DFT results

WMoS2Se2 [P-3m1]; PBE+D3(BJ); harmonic average of the effective mass of holes over crystal directions 1.032 mₑ
Hf3ZrO8 [P-4m2], -0.8% biaxial strain in the (100) plane; PBE0@PBE; theoretical min. direct gap 7.045 eV
titanium dioxide (anatase); DFT-PBE; lowest zone-center optical phonon frequency (negative if imaginary) 119.1 1/cm; mean clamped-ion dielectric constant 6.716; n_avg (long-wavelength limit, mean over directions) 2.591; ne − no -0.107; vs experiment: electronic permittivity 6.25 (anatase, at 600 nm), refractive index 2.56 (anatase, single crystal, at 589 nm, natural mineral), size of the birefringence 0.073 (anatase, at 589 nm, uniaxial negative)
HgCl2 (mercuric chloride), sheet; GLLB-SC; CBM effective mass 0.76 mₑ
ScGaO3 [C2/m]; PET-OMat-S (machine-learned potential); atomic volume 12.2 Å³ per atom
ordered Ga0.75Al0.25N [Pm], (001)-plane biaxial strain: -1%; HSE06@PBE; theoretical electronic band gap 3.83 eV; vs experiment: Ga0.75Al0.25N (alloy, amorphous): optical gap 4.1 eV (film, from transmission cutoff near 300 nm, UV-visible transmission)
ZrSeTe, sheet; DFT-PBEsol (remark: doubtful: it includes the strain energy of another functional's geometry); heat of formation -0.96 eV atom⁻¹
GaAlWO6 [P-421m]; SevenNet-0+D3(BJ) (machine-learned potential) (remark: without LO-TO splitting); highest phonon wavenumber at q = 0 (without LO–TO splitting) 879 1/cm
InAlPSb [Pmm2]; DFT-PBEsol; theoretical electronic band gap 0.26 eV
ScGaAl2N4 (scandium gallium aluminum nitride) [P-42m]; DFT-PBEsol; C13 151.0 GPa; C33 243.3 GPa; C44 109.5 GPa
ordered In0.6Ga0.4As [I-4m2], (100)-plane biaxial strain: -1%; GFN1-xTB (tight binding); E_strain 1.396 meV/atom; mean in-plane stress (negative in compression) -0.870 GPa
GeSe (germanium selenide) [F-43m]; LDA+SOC; density of states N(E) averaged over approximately EF ± 0.2 eV 0.213 states/eV per atom; mean magnitude of the group velocity on the Fermi surface 3.917 10⁵ m/s